DFT results

r2SCAN gives BiInV2O8 [P-3m1] a dE_g/dP of 9.1 meV/GPa, a calculated hydrostatic deformation potential of the gap (dE_g/dlnV) of -0.95 eV, a calculated derivative of the smallest direct gap with respect to ln V of -0.37 eV and a K of 105 GPa.

r2SCAN gives NiRh3Pt [C2/m] an orbital-resolved DOS at EF for Ni 3d (eV⁻¹ per Ni atom) of 1.34, an orbital-resolved DOS at EF for Rh 4d (eV⁻¹ per Rh atom) of 1.38 and an orbital-resolved DOS at EF for Pt 5d (eV⁻¹ per Pt atom) of 0.80.

HSE06 predicts that Li3Pm2DyS6 [C2/m] (remark: 4f levels left out) has a calculated electronic band gap of 2.72 eV.

r2SCAN predicts that Hg2(HF2)F4 [C2/m] has an unscreened Drude plasma frequency ħω_p of 2.38 eV, a minimum principal-axis bare plasma energy ħω_p,min of 0.23 eV, a position of the lowest plasmon resonance of 2.43 eV, an interband absorption onset energy of 0.90 eV, a width of the transparency window above the plasmon of 2.00 eV and an αs (opaque sample) of 72 %.

r2SCAN gives TiV5Ir2 [P-4m2] a Vzz at the Ti nucleus of 3.60 ×10²¹ V/m², a η of the EFG at Ti of 0.00, a Ti quadrupolar coupling constant CQ (absolute value) of 21.5 MHz and a Ti NQR frequency ν_NQR (highest line) of 4.61 MHz.

HSE06 gives FePd9In2 [P4/mmm] a calculated electronic band gap of 0.00 eV.

r2SCAN gives Ru2IrO6 [P321] an average volume of ruthenium atoms by Bader partitioning of 10.7 Å3, an average volume of iridium atoms by Bader partitioning of 11.9 Å3 and an average volume of oxygen atoms by Bader partitioning of 10.1 Å3.

r2SCAN+U predicts that lithium vanadium pyrophosphate [P21] has an electron effective mass in a direction tilted 8 degrees from the a axis of 13 mₑ and an electron effective mass along [010] of 20 mₑ.

r2SCAN predicts that SrVH2O [I4/mcm] has an energy above the convex hull of 5 meV atom⁻¹, an atomisation energy per atom of 4.20 eV/atom and a density of 4.59 g/cm³.

r2SCAN predicts that Ag3TeSe [R32] has an interband part of Im ε(ω) at a photon energy of 0.5 eV of 45, an interband part of Im ε(ω) at a photon energy of 0.75 eV of 30, an interband part of Im ε(ω) at a photon energy of 1 eV of 23, an interband part of Im ε(ω) at a photon energy of 1.25 eV of 17, an interband part of Im ε(ω) at a photon energy of 1.5 eV of 8.0 and an interband part of Im ε(ω) at a photon energy of 2 eV of 3.6.

r2SCAN predicts that the 119Sn Mössbauer spectrum of La2PdSn8 [P4/mmm] has a ⟨δ⟩ relative to CaSnO3 or SnO2 of 2.47 mm/s.

r2SCAN gives CaLa2Pt4Ga3 [P-4m2] an average volume of calcium atoms by Bader partitioning of 12.6 Å3, an average volume of lanthanum atoms by Bader partitioning of 22.0 Å3, an average volume of platinum atoms by Bader partitioning of 25.9 Å3 and an average volume of gallium atoms by Bader partitioning of 16.1 Å3.